First-principles data

monoclinic MgNiP2O7 (P21) / derived from Berry phases under strain for piezoelectricity (r²SCAN+U, with HSE06's ε∞) / clamped-film sensing figure of merit 5.8 GV/m